Calculated properties

tetragonal tungsten bronze Ba3TiTa4O15 [P4/mbm] by r2SCAN meta-GGA => hole mass (along c) 1.9 m_e
monoclinic KClO3 by r2SCAN meta-GGA => hole mass (at 19° from c) 7.1 m_e, hole mass (at 19° from the normal to the bc plane) 11 m_e, hole mass (along b) 12 m_e
BaLa2Cr2TiO9 [Cmmm] by r2SCAN+U => hole mass (along a) 2.9 m_e, hole mass (along c) 4.9 m_e, hole mass (along b) 6.3 m_e
triclinic HgC2NH2I2 [P-1] by r2SCAN+rVV10 => hole mass (at 18° from the normal to the ac plane) 1.2 m_e, hole mass (at 25° from [1−10]) 1.9 m_e, hole mass (at 13° from c) 8.2 m_e